DFT results

B1 MgO, Co on the Mg site, BTE-RTA, T = 300 K, q = +1, n<sub>def</sub> = 1e20 cm⁻³, carrier-phonon scattering not included
functional: PBEsol (partly with r2SCAN force constants) + T-matrix and Boltzmann transport
remark: the same calculation in r2SCAN missed its lab check on dopants that give free carriers; the defect's scattering is probably a little low
frequency at which the cumulative κ<sub>L</sub> reaches 50% of its total: 6.0 THz
mean free path below which phonons carry 50% of the heat: 31 nm

3C-SiC [F-43m], silicon monovacancy (V_Si), BTE-RTA, T = 300 K, q = +2, n<sub>def</sub> = 1e20 cm⁻³, carrier-phonon scattering not included
functional: HSE06 (partly with r2SCAN force constants) + T-matrix and Boltzmann transport
remark: the same calculation in r2SCAN missed its lab check on dopants that give free carriers; the defect's scattering is probably a little low; may not be converged in the phonon mesh; the change in the bonds probably reaches beyond the atoms calculated; rough, as its electronic state depends on the k-points; a lower structure may have been missed; this charge state may not be the stable one
frequency at which the cumulative κ<sub>L</sub> reaches 50% of its total: 1.9 THz
mean free path below which phonons carry 50% of the heat: 2300 nm

wurtzite GaN [P6<sub>3</sub>mc], Ni in an interstitial position, charge state +2, 2 unpaired electrons, free-carrier scattering neglected, defect concentration 1 × 10²⁰ cm⁻³, T = 300 K, RTA
functional: r2SCAN + T-matrix and Boltzmann transport
remark: this method missed its lab check on dopants that give free carriers; the defect's scattering is probably a little low; leaves out scattering by the defect's spin or reorientation
frequency at which the cumulative κ<sub>L</sub> reaches 50% of its total: 2.0 THz
mean free path below which phonons carry 50% of the heat: 1000 nm

diamond cubic Si [Fd-3m], interstitial W, neutral, 1e20 defects/cm³, 300 K, relaxation-time approximation
functional: PBEsol (partly with r2SCAN force constants) + T-matrix and Boltzmann transport
remark: the same calculation in r2SCAN missed its lab check; from a small supercell, whose images affect the defect strongly
frequency at which the cumulative κ<sub>L</sub> reaches 50% of its total: 1.0 THz
mean free path below which phonons carry 50% of the heat: 1100 nm

diamond (C), Mo in an interstitial position, neutral defects, 1 × 10²⁰ cm⁻³, 300 K, RTA
functional: HSE06 (partly with r2SCAN force constants) + T-matrix and Boltzmann transport
remark: the same calculation in r2SCAN missed its lab check; from a small supercell, whose images affect the defect strongly
frequency at which the cumulative κ<sub>L</sub> reaches 50% of its total: 5.5 THz
mean free path below which phonons carry 50% of the heat: 310 nm

cubic InAs [F-43m], Y on the In site, neutral defects, 1 × 10²⁰ cm⁻³, 300 K, RTA
functional: PBEsol (partly with r2SCAN force constants) + T-matrix and Boltzmann transport
remark: the same calculation in r2SCAN missed its lab check; the host's gap nearly or wholly closes in this functional
frequency at which the cumulative κ<sub>L</sub> reaches 50% of its total: 0.87 THz
mean free path below which phonons carry 50% of the heat: 180 nm

α-Al2O3 [R-3c], vacancy on O's site, neutral, 1e20 defects/cm³, 300 K, relaxation-time approximation
functional: HSE06 (partly with r2SCAN force constants) + T-matrix and Boltzmann transport
remark: the same calculation in r2SCAN missed its lab check; a lower structure may have been missed; this charge state may not be the stable one
frequency at which the cumulative κ<sub>L</sub> reaches 50% of its total: 4.5 THz
mean free path below which phonons carry 50% of the heat: 53 nm

diamond-cubic Ge, As in an interstitial position, BTE-RTA, T = 300 K, q = -1, n<sub>def</sub> = 1e20 cm⁻³, carrier-phonon scattering not included
functional: HSE06 (partly with r2SCAN force constants) + T-matrix and Boltzmann transport
remark: the same calculation in r2SCAN missed its lab check on dopants that give free carriers; from a small supercell, whose images affect the defect strongly
frequency at which the cumulative κ<sub>L</sub> reaches 50% of its total: 0.86 THz
mean free path below which phonons carry 50% of the heat: 1400 nm

rhombohedral GaInZnO<sub>4</sub> [R3m], La on the Ga site, chemically ordered cell with 1 × 10²⁰ neutral defects per cm³, at 300 K within the relaxation time approximation
functional: PBEsol (partly with r2SCAN force constants) + T-matrix and Boltzmann transport
remark: the same calculation in r2SCAN missed its lab check; the real, disordered material conducts heat much less well
frequency at which the cumulative κ<sub>L</sub> reaches 50% of its total: 1.3 THz
mean free path below which phonons carry 50% of the heat: 250 nm

zinc-blende AlAs [F-43m], interstitial Ni, neutral, 1e20 defects/cm³, 300 K, relaxation-time approximation
functional: PBEsol (partly with r2SCAN force constants) + T-matrix and Boltzmann transport
remark: the same calculation in r2SCAN missed its lab check; rough, as an atom is too loosely held to be harmonic
frequency at which the cumulative κ<sub>L</sub> reaches 50% of its total: 1.4 THz
mean free path below which phonons carry 50% of the heat: 200 nm

zincblende GeSi [F-43m], Pb on the Ge site, chemically ordered cell with 1 × 10²⁰ neutral defects per cm³, at 300 K within the relaxation time approximation
functional: r2SCAN + T-matrix and Boltzmann transport
remark: this method missed its lab check; the real, disordered material conducts heat much less well
frequency at which the cumulative κ<sub>L</sub> reaches 50% of its total: 2.2 THz
mean free path below which phonons carry 50% of the heat: 130 nm

cubic BN [F-43m], Ni on the B site, charge q = 0, 2S = 3, n<sub>def</sub> = 1×10²⁰ cm⁻³, T = 300 K, BTE-RTA
functional: HSE06 (partly with r2SCAN force constants) + T-matrix and Boltzmann transport
remark: the same calculation in r2SCAN missed its lab check; leaves out scattering by the defect's spin or reorientation; from a small supercell, whose images affect the defect strongly
frequency at which the cumulative κ<sub>L</sub> reaches 50% of its total: 11 THz
mean free path below which phonons carry 50% of the heat: 110 nm

beta-Ga<sub>2</sub>O<sub>3</sub>, H on the O site, O site (CN = 3, 2 tetrahedral Ga neighbors), Q = +1, w/o free-carrier scattering, defect conc. 1E20/cm3, temp. 300 K, relaxation-time approx.
functional: r2SCAN + T-matrix and Boltzmann transport
remark: this method missed its lab check on dopants that give free carriers; the defect's scattering is probably a little low
frequency at which the cumulative κ<sub>L</sub> reaches 50% of its total: 2.1 THz
mean free path below which phonons carry 50% of the heat: 87 nm

beta-Si<sub>3</sub>N<sub>4</sub>, C on the Si site, 1E20 defects/cm3 of charge -2, C relaxes away from the ideal site, no phonon scattering by carriers, single-mode RTA, 300 K
functional: HSE06 (partly with r2SCAN force constants) + T-matrix and Boltzmann transport
remark: the same calculation in r2SCAN missed its lab check on dopants that give free carriers; the defect's scattering is probably a little low; this method makes the pure crystal's conductivity far too high
frequency at which the cumulative κ<sub>L</sub> reaches 50% of its total: 3.5 THz
mean free path below which phonons carry 50% of the heat: 410 nm

monoclinic HfO<sub>2</sub> [P2<sub>1</sub>/c], H in an interstitial position, BTE-RTA, T = 300 K, q = -1, n<sub>def</sub> = 1e20 cm⁻³, carrier-phonon scattering not included
functional: PBEsol (partly with r2SCAN force constants) + T-matrix and Boltzmann transport
remark: the same calculation in r2SCAN missed its lab check on dopants that give free carriers; the defect's scattering is probably a little low; the host's anharmonic force constants fit less well than usual
frequency at which the cumulative κ<sub>L</sub> reaches 50% of its total: 2.2 THz
mean free path below which phonons carry 50% of the heat: 39 nm

wurtzite AlN, Ir on the Al site, BTE-RTA, T = 300 K, q = +2, n<sub>def</sub> = 1e20 cm⁻³, carrier-phonon scattering not included
functional: r2SCAN + T-matrix and Boltzmann transport
remark: this method missed its lab check on dopants that give free carriers; the defect's scattering is probably a little low
frequency at which the cumulative κ<sub>L</sub> reaches 50% of its total: 6.7 THz
mean free path below which phonons carry 50% of the heat: 50 nm

ZB InP, Pt on the In site, BTE-RTA, T = 300 K, q = -1, n<sub>def</sub> = 1e20 cm⁻³, carrier-phonon scattering not included
functional: r2SCAN + T-matrix and Boltzmann transport
remark: this method missed its lab check on dopants that give free carriers; the defect's scattering is probably a little low; rough, as its electronic state depends on the k-points
frequency at which the cumulative κ<sub>L</sub> reaches 50% of its total: 0.89 THz
mean free path below which phonons carry 50% of the heat: 390 nm

zincblende GaAs, Hf on the Ga site, BTE-RTA, T = 300 K, q = +1, n<sub>def</sub> = 1e20 cm⁻³, carrier-phonon scattering not included
functional: HSE06 (partly with r2SCAN force constants) + T-matrix and Boltzmann transport
remark: the same calculation in r2SCAN missed its lab check on dopants that give free carriers; the defect's scattering is probably a little low; from a small supercell, whose images affect the defect strongly
frequency at which the cumulative κ<sub>L</sub> reaches 50% of its total: 1.5 THz
mean free path below which phonons carry 50% of the heat: 110 nm

cubic BAs [F-43m], P on the B site, BTE-RTA, T = 300 K, q = +2, n<sub>def</sub> = 1e20 cm⁻³, carrier-phonon scattering not included
functional: PBEsol (partly with r2SCAN force constants) + T-matrix and Boltzmann transport
remark: the same calculation in r2SCAN missed its lab check on dopants that give free carriers; from a small supercell, whose images affect the defect strongly
frequency at which the cumulative κ<sub>L</sub> reaches 50% of its total: 4.6 THz
mean free path below which phonons carry 50% of the heat: 350 nm

zincblende AlP [F-43m], S on the P site, BTE-RTA, T = 300 K, q = +1, n<sub>def</sub> = 1e20 cm⁻³, carrier-phonon scattering not included
functional: HSE06 (partly with r2SCAN force constants) + T-matrix and Boltzmann transport
remark: the same calculation in r2SCAN missed its lab check on dopants that give free carriers; the defect's scattering is probably a little low
frequency at which the cumulative κ<sub>L</sub> reaches 50% of its total: 3.0 THz
mean free path below which phonons carry 50% of the heat: 210 nm

3C-GaP, B on the P site, BTE-RTA, T = 300 K, q = -2, n<sub>def</sub> = 1e20 cm⁻³, carrier-phonon scattering not included
functional: PBEsol (partly with r2SCAN force constants) + T-matrix and Boltzmann transport
remark: the same calculation in r2SCAN missed its lab check on dopants that give free carriers; the defect's scattering is probably a little low
frequency at which the cumulative κ<sub>L</sub> reaches 50% of its total: 1.8 THz
mean free path below which phonons carry 50% of the heat: 740 nm